Computed values

NbCd3 (space group Pm-3m, No. 221) was studied in r2SCAN meta-GGA, where its imaginary part of the interband dielectric function at 3 eV equals 11 and its imaginary part of the interband dielectric function at 5 eV equals 21.
TaNi4Pd (space group F-43m, No. 216) was studied in r2SCAN meta-GGA, where its mean Ta Bader volume equals 13.0 Å3, its mean Ni Bader volume equals 10.9 Å3 and its mean Pd Bader volume equals 15.7 Å3.
NbMn4Rh (space group F-43m, No. 216) was studied in r2SCAN meta-GGA, where its average Nb Bader charge equals 0.99 e, its average Mn Bader charge equals 0.00 e and its average Rh Bader charge equals -0.97 e.
BaUZrO6 (space group P-31c) was studied in r2SCAN meta-GGA, where its average Ba Bader charge equals 1.70 e, its average U Bader charge equals 2.96 e, its average Zr Bader charge equals 2.63 e and its average O Bader charge equals -1.21 e.
Ca2CrAsO6 (space group P21/m, No. 11) was studied in r²SCAN+U, where its stiffness coefficient c11 equals 300 GPa, its stiffness coefficient c12 equals 124 GPa, its stiffness coefficient c13 equals 125 GPa, its stiffness coefficient c22 equals 326 GPa, its stiffness coefficient c23 equals 114 GPa and its stiffness coefficient c33 equals 293 GPa.
Within r2SCAN meta-GGA, La6Zn5Al (space group Cmmm, No. 65) is found to have a volume-normalized absorption cross section of a small nanosphere in water (400–700 nm) of 18 μm²/μm³ and a volume-normalized absorption cross section of a small nanosphere in water (700–1350 nm) of 4.5 μm²/μm³.
RbK2GaSb2 (space group Ibam) was studied in r²SCAN+rVV10, where its average Rb Bader charge equals 0.71 e, its average K Bader charge equals 0.76 e, its average Ga Bader charge equals 0.25 e and its average Sb Bader charge equals -1.24 e.
Ac2CoRhO6 (space group P21/c, No. 14) was studied in HSE06 hybrid DFT, where its theoretical minimum direct band gap equals 1.25 eV.